Computed values

Q: What does PET-MAD-S 1.6 (machine-learned potential) give for Hf3TiC3N (space group Amm2)?
A: The Hill-averaged shear modulus GH is 178.2 GPa, the Hill-averaged Young's modulus is 422.7 GPa, the Voigt-Reuss-Hill Poisson ratio ν_VRH is 0.186, the polycrystalline longitudinal sound velocity is 6.423 km s⁻¹, the shear sound speed (polycrystalline) is 3.989 km s⁻¹ and the Debye temperature ΘD from the average sound velocity is 576.0 K.

Q: What does PBEsol give for Y4P3Bi (space group Pm-3m)?
A: The Hill-averaged shear modulus GH is 52.55 GPa, the Hill-averaged Young's modulus is 129.8 GPa, the elastic constant C11 is 198.8 GPa, the elastic constant C12 is 22.91 GPa, the elastic constant C44 is 36.73 GPa and the Voigt-Reuss-Hill Poisson ratio ν_VRH is 0.235.

Q: What does PET-OMAD-S (machine-learned potential) give for PtPdHgIn (space group Pmmm, #47)?
A: The Hill-averaged shear modulus GH is 29.22 GPa, the Hill-averaged Young's modulus is 82.21 GPa, the Voigt-Reuss-Hill Poisson ratio ν_VRH is 0.407, the polycrystalline longitudinal sound velocity is 3.518 km s⁻¹, the shear sound speed (polycrystalline) is 1.395 km s⁻¹ and the Debye temperature ΘD from the average sound velocity is 182.8 K.

Q: What does MACE-MPA-0 (machine-learned potential) give for MoTlO4 (space group Cmmm, #65)?
A: The Hill-averaged shear modulus GH is 49.22 GPa, the Hill-averaged Young's modulus is 134.0 GPa, the Voigt-Reuss-Hill Poisson ratio ν_VRH is 0.361, the polycrystalline longitudinal sound velocity is 5.501 km s⁻¹, the shear sound speed (polycrystalline) is 2.565 km s⁻¹ and the Debye temperature ΘD from the average sound velocity is 361.3 K.

Q: What does PET-MAD-S 1.6+D3(BJ) (machine-learned potential) give for Ga4Al4TeSe7 (space group P3m1, #156)?
A: The Hill-averaged shear modulus GH is 18.08 GPa, the Hill-averaged Young's modulus is 45.18 GPa, the elastic constant C11 is 95.86 GPa, the elastic constant C12 is 26.08 GPa, the elastic constant C13 is 9.85 GPa and the elastic constant C33 is 31.72 GPa.

Q: What does PET-OMat-S (machine-learned potential) give for MnFe2Co4Pt2 (space group P3m1)?
A: The Hill-averaged shear modulus GH is 33.50 GPa, the Hill-averaged Young's modulus is 93.94 GPa, the elastic constant C11 is 264.3 GPa, the elastic constant C12 is 89.38 GPa, the elastic constant C13 is 105.1 GPa and the elastic constant C33 is 317.1 GPa.

Q: What does MACE-MPA-0 (machine-learned potential) give for La2Pt8NiPd (space group P63/mmc)?
A: The Hill-averaged shear modulus GH is 63.65 GPa, the Hill-averaged Young's modulus is 170.1 GPa, the largest normal-mode wavenumber at the simulation cell's Brillouin-zone center is 249.4 1/cm, the ΔE relative to the P-6m2 configuration is -0.320 meV/atom, the Voigt-Reuss-Hill Poisson ratio ν_VRH is 0.336 and the polycrystalline longitudinal sound velocity is 4.165 km s⁻¹.

Q: What does EAM (force field) give for Fe2NiPd (space group P4/mmm, #123)?
A: The Hill-averaged shear modulus GH is 46.80 GPa, the Hill-averaged Young's modulus is 127.0 GPa, the elastic constant C11 is 173.4 GPa, the elastic constant C12 is 133.6 GPa, the elastic constant C13 is 133.0 GPa and the elastic constant C33 is 180.5 GPa.

Task: estimate the MACE-MPA-0 (machine-learned potential) result for Ir7Al3 (space group C2/m).
Answer: Hill-averaged shear modulus GH 101.6 GPa, Hill-averaged Young's modulus 274.3 GPa, Voigt-Reuss-Hill Poisson ratio ν_VRH 0.350, polycrystalline longitudinal sound velocity 5.133 km s⁻¹, shear sound speed (polycrystalline) 2.468 km s⁻¹ and Debye temperature ΘD from the average sound velocity 341.1 K

Task: estimate the MACE-MPA-0 (machine-learned potential) result for Ba3O (space group Cmme, #67).
Answer: Hill-averaged shear modulus GH 6.05 GPa, Hill-averaged Young's modulus 14.69 GPa, Voigt-Reuss-Hill Poisson ratio ν_VRH 0.213, polycrystalline longitudinal sound velocity 2.295 km s⁻¹, shear sound speed (polycrystalline) 1.386 km s⁻¹ and Debye temperature ΘD from the average sound velocity 119.0 K

Task: estimate the PET-OMat-S (machine-learned potential) result for Hg3Zn3S4Te2 (space group P3m1, #156).
Answer: Hill-averaged shear modulus GH 14.61 GPa, Hill-averaged Young's modulus 39.67 GPa, elastic constant C11 61.09 GPa, elastic constant C12 34.58 GPa, elastic constant C13 34.27 GPa and elastic constant C33 97.18 GPa

Task: estimate the MACE-MPA-0 (machine-learned potential) result for Mg6Te5Se (space group C2/m, #12).
Answer: Hill-averaged shear modulus GH 25.68 GPa, Hill-averaged Young's modulus 64.40 GPa, Voigt-Reuss-Hill Poisson ratio ν_VRH 0.254, polycrystalline longitudinal sound velocity 4.096 km s⁻¹, shear sound speed (polycrystalline) 2.353 km s⁻¹ and Debye temperature ΘD from the average sound velocity 263.5 K

Q: What does SevenNet-0 (machine-learned potential) give for Ti4N3 (space group I4/mmm, #139)?
A: The Hill-averaged shear modulus GH is 138.0 GPa, the Hill-averaged Young's modulus is 351.0 GPa, the elastic constant C11 is 529.5 GPa, the elastic constant C12 is 138.4 GPa, the elastic constant C13 is 130.1 GPa and the elastic constant C33 is 454.6 GPa.

Task: estimate the MACE-MPA-0 (machine-learned potential) result for Mn2PtNi9 (space group P4/mmm).
Answer: Hill-averaged shear modulus GH 95.29 GPa, Hill-averaged Young's modulus 245.6 GPa, elastic constant C11 281.2 GPa, elastic constant C12 154.4 GPa, elastic constant C13 150.3 GPa and elastic constant C33 272.8 GPa

Q: What does SevenNet-0 (machine-learned potential) give for Fe2AgS4 (space group Fd-3m, #227) (remark: not the ground state)?
A: The Hill-averaged shear modulus GH is 21.42 GPa, the Hill-averaged Young's modulus is 60.11 GPa, the elastic constant C11 is 124.4 GPa, the elastic constant C12 is 92.95 GPa, the elastic constant C44 is 26.35 GPa and the Voigt-Reuss-Hill Poisson ratio ν_VRH is 0.403.

Q: What does SevenNet-l3i5 (machine-learned potential) give for TaIrNi2 (space group P4/mmm, #123)?
A: The Hill-averaged shear modulus GH is 66.67 GPa, the Hill-averaged Young's modulus is 184.0 GPa, the elastic constant C11 is 354.7 GPa, the elastic constant C12 is 250.9 GPa, the elastic constant C13 is 204.3 GPa and the elastic constant C33 is 295.0 GPa.

Task: estimate the MACE-MPA-0 (machine-learned potential) result for TiFe2Cd (space group P4/mmm).
Answer: Hill-averaged shear modulus GH 54.34 GPa, Hill-averaged Young's modulus 142.4 GPa, elastic constant C11 202.3 GPa, elastic constant C12 51.45 GPa, elastic constant C13 115.8 GPa and elastic constant C33 160.9 GPa

Task: estimate the SevenNet-0+D3(BJ) (machine-learned potential) result for RbAgSiF6 (space group P312, #149).
Answer: Hill-averaged shear modulus GH 5.86 GPa, Hill-averaged Young's modulus 16.20 GPa, elastic constant C11 48.76 GPa, elastic constant C12 42.48 GPa, elastic constant C13 14.41 GPa and elastic constant C33 17.56 GPa

Task: estimate the PET-MAD-S 1.6 (machine-learned potential) result for MgCd2ZnS4 (space group P-42m, #111) (in the MgCd2ZnSe4 lattice).
Answer: Hill-averaged shear modulus GH 21.96 GPa, Hill-averaged Young's modulus 53.73 GPa, elastic constant C11 52.09 GPa, elastic constant C12 22.25 GPa, elastic constant C13 22.94 GPa and elastic constant C33 50.97 GPa

Task: estimate the PET-OMat-S (machine-learned potential) result for V5Pd2 (space group I4/mmm, #139).
Answer: Hill-averaged shear modulus GH 37.44 GPa, Hill-averaged Young's modulus 104.7 GPa, elastic constant C11 224.7 GPa, elastic constant C12 146.7 GPa, elastic constant C13 144.9 GPa and elastic constant C33 216.0 GPa

Q: What does PET-OMat-S (machine-learned potential) give for AuAlS2 (space group P4_2/m, #84)?
A: The Hill-averaged shear modulus GH is 6.47 GPa, the Hill-averaged Young's modulus is 14.87 GPa, the elastic constant C11 is 11.81 GPa, the elastic constant C12 is -3.43 GPa, the elastic constant C13 is 4.27 GPa and the elastic constant C33 is 55.96 GPa.

Task: estimate the SevenNet-l3i5 (machine-learned potential) result for ScTiNi (space group Pnma) (remark: doubtful: it relaxed to a cell whose proportions differ from the given one's by over 8%).
Answer: Hill-averaged shear modulus GH 26.15 GPa, Hill-averaged Young's modulus 72.52 GPa, Voigt-Reuss-Hill Poisson ratio ν_VRH 0.387, polycrystalline longitudinal sound velocity 5.378 km s⁻¹, shear sound speed (polycrystalline) 2.313 km s⁻¹ and Debye temperature ΘD from the average sound velocity 301.7 K

Task: estimate the PET-MAD-S 1.6+D3(BJ) (machine-learned potential) result for CuAl2PS2 (space group I-4m2).
Answer: Hill-averaged shear modulus GH 37.44 GPa, Hill-averaged Young's modulus 97.85 GPa, elastic constant C11 149.7 GPa, elastic constant C12 38.50 GPa, elastic constant C13 67.60 GPa and elastic constant C33 113.0 GPa

Q: What does r2SCAN give for La4ScGa3O12 (space group P-1) (on the lattice of La4AlGa3O12)?
A: The Hill-averaged shear modulus GH is 96.56 GPa, the Hill-averaged Young's modulus is 252.9 GPa, the Voigt-Reuss-Hill Poisson ratio ν_VRH is 0.309, the polycrystalline longitudinal sound velocity is 6.978 km s⁻¹ and the shear sound speed (polycrystalline) is 3.665 km s⁻¹.